YNiP (yttrium nickel phosphide) [P-6m2, #187] was studied in r2SCAN meta-GGA, where its calculated band gap equals 0.00 eV. Within r2SCAN meta-GGA, K3Cr(CN)6 [P21/c, #14] is found to have a hole mass (at 3° from the normal to the ab plane) of 22 m_e and a hole mass (at 3° from a) of 30 m_e. Within r2SCAN meta-GGA, La2TlGe2 (lanthanum thallium germanide) [P4/mbm, #127] is found to have a reflectance (450 nm) of 50 %, a reflectance (550 nm) of 51 %, a reflectance (633 nm) of 54 % and a reflectance (650 nm) of 54 %. the Au-Zn-In compound Au4Zn2In [R-3m, #166] was studied in r2SCAN meta-GGA, where its electrons per atom (filled shells, In 5p) equals 2.7 and its band centre from the Fermi level (filled shells, In 5p) equals -3.92 eV. Within r2SCAN meta-GGA, the Sc-Pd-Au compound ScPd4Au4 [I4/mmm, #139] is found to have a field gradient Vzz (Sc) of 0.08 ×10²¹ V/m², a field gradient's asymmetry (Sc) of 0.00, a quadrupole coupling size (Sc) of 0.425 MHz, a highest NQR line (Sc) of 0.091 MHz, a field gradient Vzz (Pd) of 5.05 ×10²¹ V/m² and a field gradient's asymmetry (Pd) of 0.22. Within r2SCAN meta-GGA, La2Ni3RhP4 (lanthanum nickel rhodium phosphide) [P-4m2, #115] is found to have a nearest neighbours (Ni–P) of 2.29 Å, a nearest neighbours (Rh–P) of 2.42 Å and a nearest neighbours (La–P) of 3.06 Å. Within r2SCAN meta-GGA, CsAuH4 (cesium gold hydride) [C2/c, #15] is found to have a calculated least direct gap with spin-orbit coupling of 4.31 eV. Within r2SCAN meta-GGA, the Cu-Au compound Cu2Au3 [C2/m, #12] is found to have a mean interband ε2 from 800 to 2500 nm of 17. the Y-Zr-Zn compound YZr2Zn9 [R-3m, #166] was studied in r2SCAN meta-GGA, where its elastic constant (C11) equals 175 GPa, its elastic constant (C12) equals 64.1 GPa, its elastic constant (C13) equals 68.0 GPa, its elastic constant (C33) equals 177 GPa, its elastic constant (C44) equals 66.6 GPa and its elastic constant (C14) equals -1.8 GPa. Within r2SCAN meta-GGA, MgZn3F8 (magnesium zinc fluoride) [Cm, #8] is found to have an electron effective mass of 0.53 m_e. C16H16N6O12 [P-1, #2] was studied in HSE06 hybrid DFT, where its calculated band gap equals 3.42 eV. the Mo-Ni-Ga compound MoNiGa [Imma, #74] was studied in r2SCAN meta-GGA, where its field gradient Vzz (Mo) equals 2.92 ×10²¹ V/m², its field gradient's asymmetry (Mo) equals 0.03, its quadrupole coupling size (Mo) equals 1.55 MHz, its highest NQR line (Mo) equals 0.466 MHz, its field gradient Vzz (Ni) equals -2.57 ×10²¹ V/m² and its field gradient's asymmetry (Ni) equals 0.28. Within r2SCAN meta-GGA, PdPtSb [P4/nmm] is found to have a states at the Fermi level of 0.69 per eV per atom. La2Co3IrSi4 (lanthanum cobalt iridium silicide) [P-4m2, #115] was studied in r2SCAN meta-GGA, where its plasma frequency equals 3.27 eV, its rms Fermi velocity equals 3.92 ×10⁵ m/s, its resistivity times mean free path equals 19.2 ×10⁻¹⁶ Ω m², its lowest plasma frequency equals 2.75 eV, its highest plasma frequency equals 4.11 eV and its resistivity times mean free path along best axis equals 12.9 ×10⁻¹⁶ Ω m². C13H21ClO4 [P-1] was studied in r2SCAN+rVV10, where its electrons per atom (filled shells, Cl 3p) equals 5.2 and its band centre from the valence band top (filled shells, Cl 3p) equals -2.19 eV. the Eu-Ag-Bi compound EuAgBi [P63/mmc, #194] was studied in r2SCAN+rVV10, where its electrons per atom (filled shells, Eu 5d) equals 1.5, its electrons per atom (filled shells, Eu 4f) equals 6.9, its band centre from the Fermi level (filled shells, Eu 4f) equals -0.34 eV, its electrons per atom (filled shells, Ag 4d) equals 9.8, its band centre from the Fermi level (filled shells, Ag 4d) equals -5.34 eV and its electrons per atom (filled shells, Bi 6s) equals 1.6.